{"compound": "reaction Mo((CH3)3CN)2(N(CH3)2)2* → Mo(CH3C(CH2)(CH3)N)((CH3)3CN)(N(CH3)2)2* + H* on Mo(110) precovered with 9.1 H per nm²", "system": "1.75 nm² cell", "method": "rev-vdW-DF2", "remark": "this method missed its lab check on clean surfaces' barriers", "activation barrier from the adsorbed reactant [eV]": 0.93, "energy of the transition state relative to the gas-phase reactant [eV]": -3.23, "energy of the transition state less that on the clean surface, both relative to the gas [eV]": 0.68}
{"compound": "cubic SiC (3C, F-43m) doped with 7.6×10²⁰ cm⁻³ N (1.56% of the Si sites)", "system": "periodic array of neutral dopants, at the undoped r2SCAN lattice, site symmetry 3m, no spin-orbit coupling", "method": "LAK on r²SCAN geometries", "remark": "not checked against measurements", "shift of the valence band edge on doping (aligned at the host's cores) [eV]": 0.003, "spectral weight kept by the valence band edge [%]": 84, "share of the valence band edge on N [%]": 1.1, "spin splitting of the valence band edge (minority minus majority) [eV]": -0.095, "shift of the conduction band edge on doping (aligned at the host's cores) [eV]": 0.051, "spectral weight kept by the conduction band edge [%]": 89}
{"compound": "orthorhombic hafnium monosilicide (HfSi)", "space_group": "Pnma", "system": "(210) slab, outer planes as cut: Hf2/Hf2/Si2/Si2 at depths of 0.0/0.5/0.7/2.4 Å, axes: 6.9 × 3.8 × 5.2 Å", "method": "optB88-vdW//rev-vdW-DF2", "remark": "not checked against measurements", "work function [eV]": 3.7}
{"compound": "cubic gold (Au)", "space_group": "Fm-3m", "system": "point defect Ta_{Au}", "method": "RPBE + defect scattering theory", "residual resistivity in the dilute limit [μΩ cm per at.%]": 15.3}
{"compound": "F-substituted H:Si(100)-(2×1) (1.7 F/nm² replacing H, originally one H per dimer atom)", "system": "recoil ejection of F from the surface, kick along the outward normal to the F atom, which has 1 F-Si bond to the surface and is outermost, 1.18 nm² cell at 0 K", "method": "PBEsol on r²SCAN geometries", "remark": "the same calculation in r2SCAN missed its lab check on differences between elements' cohesive energies", "frozen-atom removal energy (to take neutral F far away with every atom frozen) [eV]": 6.18}
{"compound": "BN", "space_group": "F-43m", "system": "H on N's site, charge -2, H relaxed off the site, like an interstitial beside a vacancy, no free-carrier scattering, 1e20 defects/cm³", "method": "PBEsol (partly with r²SCAN force constants) + T-matrix and Boltzmann transport", "remark": "the same calculation in r2SCAN missed its lab check on dopants that give free carriers; the defect's scattering is probably a little low; from a small supercell, whose images affect the defect strongly; rough, as a distortion around the defect is nearly unstable", "mean phonon-defect scattering rate from the force-constant change alone (3 THz) [ns⁻¹]": 0.70, "mean phonon-defect scattering rate from the force-constant change alone (4 THz) [ns⁻¹]": 3.3, "mean phonon-defect scattering rate from the force-constant change alone (6 THz) [ns⁻¹]": 77, "mean phonon-defect scattering rate from the force-constant change alone (8 THz) [ns⁻¹]": 76, "mean phonon-defect scattering rate from the force-constant change alone (12 THz) [ns⁻¹]": 160, "mean phonon-defect scattering rate from the force-constant change alone (16 THz) [ns⁻¹]": 140}
{"compound": "niobium in place of an tantalum atom in amorphous Ta36Si14N50", "system": "mean over sites", "method": "PBEsol on r²SCAN geometries", "remark": "not checked against measurements; a learned potential made the glass; only 1 site gave a value; sites were chosen for an easy hop of the host's atom", "binding energy to a neighbouring Ta vacancy (positive if they attract) [eV]": -0.17, "barrier to hop into a neighbouring Ta vacancy [eV]": 0.73, "activation energy of the vacancy hop relative to Ta's own (barrier difference less binding) [eV]": -0.09}
{"compound": "gas-phase reaction VCl3(OH) → VCl3 + OH", "method": "ωB97M(2)//PBE0-D3(BJ)", "remark": "not checked against measurements", "bond dissociation enthalpy at 298 K [kJ/mol]": 370.0}
{"compound": "bare Cu(111)", "system": "reaction Hf(NEtMe)4 → C12H31HfN4* + H* (by C-H scission; Hf(NEtMe)4 = tetrakis(ethylmethylamido)hafnium) at a full inhibitor layer of pyridine (bound by pyridine → C5H4N* + ½ H2; 4.7 per nm²), 1.48 nm² cell", "method": "r²SCAN+rVV10", "remark": "not checked against measurements; a higher saddle may lie on the way; the inhibitors move aside, over an unknown barrier", "transition-state energy (relative to the separated reactants) [eV]": 1.94, "activation barrier (from the adsorbed state) [eV]": 2.67, "shift of the transition-state energy by the inhibitor (inhibited less uninhibited surface, each at its best site) [eV]": 3.26}
{"compound": "gas-phase reaction SiH3OH → SiHOH + H2", "method": "PBE0-D3(BJ)", "remark": "not checked against measurements", "reaction enthalpy at 298 K [kJ/mol]": 194.8, "reaction entropy at 298 K and 1 bar [J/(mol K)]": 115}
{"compound": "monoclinic hafnia", "system": "point defect Bi_{Hf}, net spin 0 μB at charge +1 and 1 μB at charge 0", "method": "HISS", "remark": "one charge is never the lowest (negative U); such values missed their lab check", "vertical emission energy if radiative (electron capture at charge +1) [eV]": 2.54, "vertical photoionization energy (electron release from charge 0) [eV]": 5.05}
{"compound": "oxidative addition reaction Pt(CH2CHCH2)2 + Si2H6 → Pt(CH2CHCH2)2(SiH3)2 in the gas phase", "method": "PBE0-D3(BJ)//ωB97X-D3(BJ)", "remark": "the same calculation in ωB97M-V missed its lab check on activation energies", "activation enthalpy at 298 K (from separated reactants, singlet path) [kJ/mol]": 34.4}
{"compound": "zinc blende ZnTe", "system": "point defect Ga_{Zn}", "method": "DD-RSH-CAM", "distance from the Ga atom to its nearest neighbour, Te (charge +1) [Å]": 2.62, "displacement of the Ga atom from the lattice site (charge +1) [Å]": 0.01, "distance from the Ga atom to its nearest neighbour, Te (charge -1) [Å]": 2.81, "displacement of the Ga atom from the lattice site (charge -1) [Å]": 2.02}
{"compound": "CH3CH adsorbed on Co/Si-terminated CoSi2(110)", "method": "rev-vdW-DF2", "shortest bond from adsorbate C to surface Si [Å]": 1.93, "C-H bond length within the adsorbate [Å]": 1.10, "C-C bond length within the adsorbate [Å]": 1.52}
{"compound": "the gas-phase ion-pair formation e⁻ + HfF4(PH3) → HfF3(PH3)⁺ + F⁻ + e⁻", "method": "r²SCAN-D4//ωB97X-D3(BJ)", "remark": "not checked against measurements", "thermochemical threshold energy at 0 K [eV]": 9.74}
{"compound": "cubic trimolybdenum silicide (Mo3Si)", "space_group": "Pm-3n", "system": "random distribution of molybdenum vacancies, 6.2 per 100 lattice sites, or 8% of the Mo sites", "method": "LDA on PBEsol geometries", "density of states at the Fermi level [states/(eV atom)]": 0.55}
{"compound": "a-Si3N4 surface bearing 4.3 NH2 groups and 4.3 NH groups per nm²", "system": "MoO2Cl2 adsorbed on a full inhibitor layer of acetylacetone (enol) (bound by Hacac + NH2* → C5H7O2* + NH3; 3.4 per nm²), 1.16 nm² cell, gas at 10 Pa", "method": "transition-state theory on rev-vdW-DF2//r²SCAN+rVV10", "remark": "not checked against measurements; one patch of a glass that a learned potential made; the slab has a lower form; with estimated vibrations", "log10 of the equilibrium fractional coverage by the intact molecule, ignoring reactions (400 °C)": -7.9}
{"compound": "bare Ir(111)", "system": "F atom (in F5Mo; bonded to Mo; one of 3 alike) of the adsorbed product of the step MoF6 → MoF5* + F*, coverage 0.98 per nm²", "method": "PBEsol ΔSCF on r²SCAN+rVV10 geometries", "remark": "its lab check passed, but had no case like this; the product may have lower forms", "core-level F 1s binding energy (from the Fermi level, calibrated to one measured line) [eV]": 683.74}
{"compound": "a-InGaZnO4 (low density, 4.75 g/cc)", "system": "Ga atom (bonded to 4 O; 3.30 Å from the defect) at an O vacancy (charge 0; the missing O was bonded to 3 In; nearest metals In at 1.9 Å, In at 2.1 Å, In at 2.4 Å, Ga at 3.3 Å and Ga at 3.6 Å)", "method": "HSE06 on r²SCAN geometries", "remark": "such values missed their lab check; a learned potential made the glass; the sign means little, as η is near 1", "quadrupole coupling C_Q of ⁷¹Ga [MHz]": -10.6}
{"compound": "the reaction Ni(CH3CH(CH3)NC(CH2)NCH(CH3)CH3)* → Ni* + CH3CH(CH3)NC(CH2)NCH(CH3)CH3* on Ni/Si-terminated NiSi(111)", "method": "optB88-vdW//rev-vdW-DF2", "remark": "this method puts whole depositions too far uphill", "reaction energy (each species adsorbed separately) [eV]": 0.03}
{"compound": "N at the asymmetric 70° grain boundary (10 -6 -4 1)/(8 -6 -2 -9) in hcp Ru", "system": "lowest arrangement found, 3.97 solute atoms per nm²", "method": "DFT-PBEsol", "remark": "not checked against measurements; the solute changed the boundary's structure; a lower structure may exist", "segregation energy from its most stable site in bulk Ru (negative if bound) (mean per solute atom) [eV]": -1.97}
{"compound": "rutile germania", "system": "point defect F_{O}, charge +1, no free-carrier scattering, 1e20 defects/cm³", "method": "HSE06 (partly with r²SCAN force constants) + T-matrix and Boltzmann transport", "remark": "the same calculation in r2SCAN missed its lab check on dopants that give free carriers; the defect's scattering is probably a little low", "mean phonon-defect scattering rate from the force-constant change alone (1.5 THz) [ns⁻¹]": 0.10, "mean phonon-defect scattering rate from the force-constant change alone (2 THz) [ns⁻¹]": 0.36, "mean phonon-defect scattering rate from the force-constant change alone (3 THz) [ns⁻¹]": 2.4, "mean phonon-defect scattering rate from the force-constant change alone (4 THz) [ns⁻¹]": 11, "mean phonon-defect scattering rate from the force-constant change alone (6 THz) [ns⁻¹]": 23, "mean phonon-defect scattering rate from the force-constant change alone (8 THz) [ns⁻¹]": 33}
{"compound": "wurtzite Al0.83Sc0.17N containing 4.17 at.% yttrium relative to total cations", "system": "stress-free, one quasi-random Al38Sc8Y2N48 cell, single domain", "method": "r²SCAN+rVV10", "remark": "not checked against measurements", "elastic constant C11 [GPa]": 331, "elastic constant C12 [GPa]": 145, "elastic constant C13 [GPa]": 126, "elastic constant C33 [GPa]": 274, "elastic constant C44 [GPa]": 102}
{"compound": "otherwise H-terminated Si0.25Ge0.75(001)-(2×1)", "system": "band of the symmetric Si-H stretch of SiH3 bonded to Si (2 modes per cell) at the reacting site after the step Si2H6(g) → SiH3* + SiH3* (at the two atoms of one dimer (bare Si and bare Si)), 2.5 nm² cell", "method": "DFT-PBEsol", "remark": "not checked against measurements; the product may have lower forms; rough, from few k-points", "infrared intensity (per cell, summed over both in-plane directions) [km/mol]": 80}
{"compound": "amorphous Ga-Zn oxide (Ga:Zn = 1:5)", "system": "metal with a share of the trapped electrons at an O vacancy holding one H (charge -1; with two electrons trapped on metals)", "method": "LAK on r²SCAN geometries", "remark": "such values missed their lab check; a learned potential made the glass; some sites may ionize in a larger cell; most sites are probably less stable than at charge +1", "size of the quadrupole coupling C_Q of ⁶⁷Zn (mean over 9 sites where that is Zn) [MHz]": 25.8, "size of the quadrupole coupling C_Q of ⁶⁷Zn (lowest of 9 sites where that is Zn) [MHz]": 9.8, "size of the quadrupole coupling C_Q of ⁶⁷Zn (highest of 9 sites where that is Zn) [MHz]": 47.4, "scatter (1σ) of the size of the quadrupole coupling C_Q of ⁶⁷Zn (over 9 sites where that is Zn) [MHz]": 13.8}
{"compound": "interstitial H in amorphous In-Ga-Zn oxide (In:Ga:Zn = 4:1:1)", "system": "174-atom sample no. 7, Fermi level at the conduction band minimum, against ½H2", "method": "HISS", "remark": "a learned potential made the glass; not checked against measurements", "formation energy at the most stable site (charge -1, counting only the hydride at -1) [eV]": 0.02}
{"compound": "orthorhombic ScCd7", "space_group": "Cmcm", "system": "r2SCAN structure, axes a < c < b", "method": "DFT-r2SCAN", "ballistic conductance per area (across the (001) plane) [×10¹⁵ S/m²]": 0.426, "ballistic conductance per area (across the (100) plane) [×10¹⁵ S/m²]": 0.419, "ballistic conductance per area (across the (010) plane) [×10¹⁵ S/m²]": 0.437, "ballistic conductance per area (across the (110) plane) [×10¹⁵ S/m²]": 0.432, "ballistic conductance per area (across the (101) plane) [×10¹⁵ S/m²]": 0.424, "ballistic conductance per area (across the (011) plane) [×10¹⁵ S/m²]": 0.452}
{"compound": "aqueous [GaCl(OH)(H2O)4]⁺", "system": "octahedral, singlet", "method": "ωB97M-V/SMD//B3LYP-D4 with no outer waters", "Wiberg bond order from Ga to Cl": 0.74, "Wiberg bond order from Ga to hydroxide": 0.65, "Wiberg bond order from Ga to water": 0.33}
{"compound": "NH2/OH/NH-terminated amorphous Si2N2O (1.7, 3.4 and 3.4 groups/nm², respectively)", "system": "reaction N-H* + Si3H8 → N-SiH(SiH3)2* + H2, 1.18 nm² cell", "method": "HSE06-D3(BJ)//r²SCAN+rVV10", "remark": "not checked against measurements; its edge-sharing tetrahedra may be unusually reactive; one patch of a glass that a learned potential made; the slab has a lower form", "reaction energy (from the separated reactants to the adsorbed products) [eV]": -0.78, "reaction energy (from the separated reactants to the separated products) [eV]": -0.74, "desorption energy of the gaseous product [eV]": 0.04}
{"compound": "cubic ordered In0.75Al0.25As", "space_group": "P-43m", "system": "point defect Zn_{In}, an ordered alloy", "method": "DFT-HSE06", "remark": "not checked against measurements", "highest stable charge [e]": 0.00, "lowest stable charge [e]": -1}
{"compound": "gaseous SnMe2F2", "system": "name: difluorodimethyltin", "method": "binary-encounter-Bethe (BEB) theory on Hartree-Fock orbitals with an ωB97M-V threshold", "remark": "not checked against measurements", "total electron-impact ionization cross section at 100 eV [Å²]": 10.2, "total electron-impact ionization cross section at 200 eV [Å²]": 8.55, "total electron-impact ionization cross section at 500 eV [Å²]": 5.25, "total electron-impact ionization cross section at 1000 eV [Å²]": 3.24}
{"compound": "gaseous GaCl3(NHMe2)", "system": "name: trichloro(dimethylamine)gallium", "method": "ωB97X-D3(BJ)", "zero-point energy [eV]": 2.749}